First-principles data

DFT-LDA gives a sheet of GeSb2STe3 (remark: doubtful) an E_vac − E_VBM of 4.60 eV.
DFT-LDA predicts that a (0001)-oriented slab of trisilicon tetranitride (about 7 Å thick, with As for the outermost N) has an E_vac − E_VBM of 5.53 eV.
DFT (r2SCAN) predicts that BCT-zinc(II) oxide (100) (8.3 Å film) has an E_vac − E_VBM of 5.68 eV. Experiment gives ZnO (P63mc) an ionisation energy of 7.82 eV (photothreshold).
DFT (PBEsol) predicts that ordered Ge0.25Si0.75O2 (010) (Immm) (9.0 Å film) has an E_vac − E_VBM of 7.76 eV.
HSE06@PBE gives a 2D sheet of Sb2STe2 (R3m) (2 layers) (remark: doubtful) an E_vac − E_VBM of 5.79 eV.
DFT (PBE) predicts that 4H-carborundum (10-10) (10.7 Å film, hydrogen-capped) has an E_vac − E_VBM of 4.99 eV.
HSE06@PBE predicts that a 2D sheet of ε-indium(II) selenide (1 layer) has an E_vac − E_VBM of 6.45 eV.
DFT (PBE) predicts that chalcopyrite silver indium ditelluride (110) (6.8 Å film) has an E_vac − E_VBM of 5.26 eV.
WC predicts that Ga3PAs2 (100) (Pmn21) (4.0 Å film) has an E_vac − E_VBM of 5.37 eV.
DFT (r2SCAN) predicts that wurtzite magnesium selenide (11-20) (P63mc) (8.4 Å film) has an E_vac − E_VBM of 6.67 eV.
DFT-LDA gives a (0001) film of GeO2 (about 10 Å thick, with S for the outermost O) an E_vac − E_VBM of 5.52 eV.
PBE0@PBE predicts that GeSi5 (010) (Imm2) (17.4 Å film, hydrogen-capped) has an E_vac − E_VBM of 5.20 eV.
optB88-vdW gives the (100) surface of In5P4Sb (I-4m2) (6.4 Å film) an E_vac − E_VBM of 4.78 eV.
DFT (PBEsol) predicts that ordered Hf0.5Ti0.5O2 (001) (P2/c) (7.6 Å film) has an E_vac − E_VBM of 6.11 eV.
PBE+D4 gives AlGaO3 (11-20) (R3c) (7.3 Å film) an E_vac − E_VBM of 6.98 eV.
MS2 predicts that a 2D sheet of zirconium(IV) selenide has an E_vac − E_VBM of 5.78 eV.
DFT (PBE) gives wurtzite gallium(III) arsenide (11-20) (12.0 Å film) an E_vac − E_VBM of 5.01 eV. Experimentally, GaAs (phase not stated) has an ionisation energy of 5.47 eV (photothreshold).
r²SCAN+D3(BJ) gives a 2D sheet of ordered InSe0.5S0.5 (P-3m1) (2 layers) an E_vac − E_VBM of 6.21 eV.
DFT (r2SCAN) predicts that a (11-20) film of CdS (about 8 Å thick) has an E_vac − E_VBM of 6.39 eV.
LAK predicts that a (110)-oriented slab of disilicon dinitride oxide (about 9 Å thick, with As for the outermost N) has an E_vac − E_VBM of 5.69 eV.
DFT (r2SCAN) gives a 2D sheet of Bi5SbTe9 an E_vac − E_VBM of 5.46 eV.
DFT (r2SCAN) predicts that the (0001) surface of In2S3 (R-3c) (11.9 Å film) has an E_vac − E_VBM of 7.11 eV.
PBE+D2 predicts that a 2D sheet of O1-nickel(IV) oxide (2 layers) has an E_vac − E_VBM of 7.85 eV.
rev-vdW-DF2 predicts that a 2D sheet of MgGeSi2O6 (R3) (1 layer) (remark: doubtful) has an E_vac − E_VBM of 4.76 eV.